DFT results

MgAs$_2$ in No. 11 by DFT-r2SCAN => density of states within about 0.2 eV of the Fermi level 0.155 states/eV per atom
AgAlGeO$_4$ in No. 82 by DFT-HSE06 => calculated band gap 3.5 eV
W$_4$Ti$_3$ in No. 160 by MACE-MPA-0 (machine-learned potential) => lowest optical phonon at the zone centre (negative if imaginary) 109.1 cm⁻¹
InAl$_2$NP$_2$ in No. 44, at 8 GPa by AM05 => calculated band gap 1.1 eV
Sc$_2$InY$_2$N$_5$ in No. 12 by DFT-r2SCAN => electron effective mass 0.37 electron masses
TiSe in No. 187 by DFT (LDA) => density of states within about 0.2 eV of the Fermi level 0.209 states/eV per atom, mean Fermi velocity 2.270 10⁵ m/s
Fr$_2$ZnF$_4$ in No. 139 by HSEsol+SOC => volume 19 Å³ per atom
HfZr4Ag in P4/mmm by DFT-r2SCAN => lattice constant a 3.193 Å, lattice constant c 12.99 Å, density 8.169 g/cm³, mean distance to the nearest neighbour 3.103 Å
V2WSi6 in C222 by rev-vdW-DF2 (remark: doubtful: it includes the strain energy of another functional's geometry) => formation energy -0.4 eV per atom
AgCuCo$_2$O$_4$ in No. 187, on the lattice of AgCuFe2O4 by DFT-HSE06 => calculated smallest direct gap 2.971 eV
InAl$_2$N$_3$ in No. 156, -1.5% uniaxial strain along [0001] by DFT-HSE06 => calculated band gap 2.5 eV
V$_3$N$_2$ in No. 167 by DFT-r2SCAN => resistivity from phonons at 300 K (in the basal plane) 56.29 μΩ cm, resistivity from phonons at 300 K (along c) 53.88 μΩ cm, electron-phonon coupling constant λ 0.723, electrons' mean free path at 300 K 2.270 nm
MgBaB₂O₅ in C2, #5 by DFT-PBEsol => volume 13 Å³ per atom
ordered In$_{0.5}$Ga$_{0.5}$N in No. 122, +0.5% biaxial strain in the (001) plane by CHGNet 0.3.0 (machine-learned potential) => energy relative to the unstrained cell 0.198 meV/atom, mean in-plane stress, positive in tension 0.436 GPa
Ag3CuCl4 in I-42m by DFT-HSE06 => formation energy -0.6 eV per atom
LaOs$_2$B$_2$ in No. 70 by DFT-PBEsol => formation energy -0.4 eV per atom